DFT results

a-Al2O3 (7.2 OH/nm²), reaction [C6H6N]* + Mo(NtBu)2(NMe2)2 → NMe2* + [C6H6N]Mo(NtBu)2(NMe2) (Mo(NtBu)2(NMe2)2 = bis(tert-butylimido)bis(dimethylamido)molybdenum) at a full inhibitor layer of aniline (bound by aniline + OH* → C6H6N* + H2O; 4.5 per nm²), simulation cell cross-section 1.11 nm²
functional: r2SCAN+rVV10
remark: not checked against measurements; a higher saddle may lie on the way; a surface atom is drawn up, over an unknown barrier; an inhibitor lifts off the surface, over an unknown barrier; from a constrained structure, not a true saddle; includes a rearrangement of the surface; one patch of a glass that a learned potential made; the slab has a lower form; the top may be a constrained point on the way into the layer
ΔETS (vs. separated reactants): 2.59 eV

interstitial O in a Mo(110)/m-HfO2(010)/Mo(110) stack, at interface 1, 1.5 Å away from the last atomic plane of the electrode, 9.4×10¹³ cm⁻²
functional: DFT-HSE06
remark: one site in one model
Bader electrons gained by the electrode from the defect: -0.98
atoms-in-molecules (AIM) net charge on the oxygen atom: -1.37 e

wurtzite-structure (B4) CoO(0001) with 5.7 bridging OH per nm², standing in for the native oxide of cobalt, reaction Mo(CO)6 → Mo(CO)5* + CO, simulation cell cross-section 1.40 nm²
functional: r2SCAN+rVV10
remark: not checked against measurements
reaction energy before product desorption, relative to the separated reactants: -0.12 eV
net reaction energy with reactants and products at infinite separation: 0.17 eV
gaseous product desorption energy: 0.29 eV

Cu(111) (clean surface), reaction RuO4 → RuO3* + O* at a full inhibitor layer of pivalic acid (bound by tBuCOOH → C5H9O2* + ½ H2; 3.4 per nm²), less one molecule per cell,, 1.48 nm² periodic slab, gas held at 10 Pa
functional: transition-state theory on optB88-vdW//r2SCAN+rVV10
remark: not checked against measurements; the inhibitors move aside, over an unknown barrier; with estimated vibrations
Arrhenius activation energy of the reaction from the adsorbed state at 250 °C: 0.95 eV
log10(k/s⁻¹) from the adsorbed state at 250 °C: 4.0
log10(k_rev/s⁻¹) at 250 °C: 10.9
log10 of the site-normalized forward reaction rate in s⁻¹ at 250 °C, treating the reaction as irreversible: 3.8

hydroxylated monoclinic ZrO2 (-111) surface with a bridging OH density of 4.5 nm⁻², tetrakis(dimethylamido)hafnium adsorbed on a full inhibitor layer of butanethiol (bound by BuSH + OH* → C4H9S* + H2O; 3.0 per nm²), less one molecule per cell,, simulation cell cross-section 1.33 nm²
functional: r2SCAN+rVV10
remark: not checked against measurements
E_ads of the molecule (negative = bound): -1.51 eV

fifth transition state in the aqueous cleavage of the Ge-N bond of Ge(OH)3-NH2 (a cluster model of the oxidised surface of a nitride of Ge) by H2O2 (keeping its O-O bond), 3 further explicit waters, etchant at 1 mol/L, associative path; at this point: Ge-N breaks
functional: ωB97M-V/SMD//B3LYP-D4
Wiberg bond index (WBI) for the Ge-N bond to the departing group: 0.08
IAO-derived charge of the germanium center: 1.76 e
IAO charge on the leaving N: -0.86 e

Si(100)-(2×1), with one H on each dimer atom, band of the wag of CH2 bonded to C and Si (mixed with the rock of CH3 bonded to C; one mode per cell) at the reacting site after the step Si-H* + Si(nPr)Cl3 → Si-Si(nPr)Cl2* + HCl, 1.2 nm² cell
functional: r2SCAN+rVV10
remark: not checked against measurements; this method's intensities are noisy on Si and Ge, and weak ones by twofold or more; the product may have lower forms
IIR per cell (E ⊥ surface): 1.5 km/mol

InGaZnO4 in the amorphous state, O atom (bonded to 1 In, 1 Ga and 2 Zn; 3.18 Å from the defect) at an O vacancy (charge 0; the missing O was bonded to 1 In and 2 Zn; nearest metals Zn at 1.9 Å, In at 1.9 Å, Zn at 2.3 Å, Ga at 2.8 Å and Ga at 3.0 Å)
functional: HSE06 on r2SCAN geometries
remark: such values missed their lab check; a learned potential made the glass
¹⁷O QCC (C_Q): -2.53 MHz

reaction CHNH2* → CNH2* + H* on Si-terminated ZrSi2(021) (axes c < a < b)
functional: rev-vdW-DF2
remark: not checked against measurements
energy change of the surface reaction, each species adsorbed on its own: 0.27 eV

non-polar orthorhombic (Pbcn) HfO2 with N on 9.38% of the anion sites and compensating vacancies on 4.69% of the O sites, stress-free, Hf32O55N6 cell
functional: HSE06 on r2SCAN+rVV10 geometries
remark: not checked against measurements
relative energy (polar Pca2_1 phase = 0): 108.1 meV per formula unit

HCOOH* dissociation into HCO* and OH* on F-precovered Mo(110) (10.7 F/nm²), cell cross-section 1.12 nm^2
functional: r2SCAN+rVV10//rev-vdW-DF2
remark: not checked against measurements; the layer rearranges into a higher form than its reference, and a lower one may exist; the layer has a lower arrangement that the search missed
energy change of the surface reaction, each species adsorbed on its own: -1.70 eV

HfO2(100) thin-film capacitor (tetragonal P42/nmc polymorph) with Si-terminated CoSi2(001) electrodes at zero bias (short circuit), 8 cation planes thick, clamped to the polar phase's lattice, pseudocubic indices, fourfold axis in the plane along the polar phase's long axis, fluorite-type CoSi2 strained to fit the film, abrupt single-domain model
functional: PBEsol on r2SCAN+rVV10 geometries
remark: not checked against measurements; the electrode is strained by up to 5.6%; the film's middle turned polar
energy measured from that of the same MIM capacitor with a polar film: -1 meV per formula unit

splitting of the germanium–oxygen bond of Ge(OH)3-OSiH3, a cluster mimicking the oxide formed from SiGe, by a water molecule in aqueous solution, +3 explicit H2O, pure H2O, associative
functional: ωB97M-V/SMD//B3LYP-D4
remark: this method missed its lab check
Gibbs energy of activation at 25 °C taken as the largest increase from the reactants or any preceding minimum: 51.8 kJ/mol
log₁₀(k_TST/s⁻¹) per bond (pure H₂O, 25 °C): 3.7

gaseous Hf(NMe2)3(OiPr), name: tris(dimethylamido)(isopropoxo)hafnium
functional: B2GP-PLYP-D3(BJ)//ωB97X-D3(BJ)
remark: not checked against measurements
vertical ionisation energy (VIE): 7.65 eV
IP_ad: 6.92 eV

clean Re(0001) slab, etch step SF6(g) → 3 F (each on 1 Re) + SF3 (near the surface, with no covalent bond to it), where the SF3 is held as a cation (SF6 breaking its S-F bond), 1.05 nm^2 surface supercell
functional: r2SCAN+rVV10
qTS(S) of the reacting atom (Bader): 3.46 e
qTS(F) of the reacting atom (Bader): -0.62 e

Ni2Ga3 (P-3m1), r2SCAN structure
functional: DFT-HSE06
average Fermi velocity: 10.3 ×10⁵ m/s